Calculated properties

crystal  space group  functional  shear modulus [GPa]  Young's modulus [GPa]
quartz-type GaPO₄  -  DFT-r2SCAN  29  71
rhombohedral Ba₇Sr₈NbO₁₆ (barium strontium niobium oxide)  R3̄m  DFT-r2SCAN  46  117
orthorhombic Al₇HfTa₁₆O₄₈ (aluminum hafnium tantalum oxide)  Fmmm  DFT-r2SCAN  124  320
trigonal Ir₃Si₂ (iridium silicide)  P3̄m1  DFT-r2SCAN  115  301
tetragonal intermetallic CaSc₄Rh₅  P4/mmm  DFT-r2SCAN  56  146
MgAl2Se4  I-4  r2SCAN+rVV10  21  55
cubic MgCd₃Se₄ (magnesium cadmium selenide)  P4̄3m  r2SCAN+rVV10  15  41
HfFeAl  Cmcm  DFT-r2SCAN  91  221
monoclinic CrYO₄F  C2/m  DFT-r2SCAN  28  75
hexagonal RbSc₃S₄ (rubidium scandium sulfide)  P6₃/mmc  DFT-r2SCAN  40  102
LBO (LiB3O5)  Pna21  DFT-r2SCAN  49  125
monoclinic Hf₂CoSi₂ (hafnium cobalt silicide)  C2/m  DFT-r2SCAN  112  276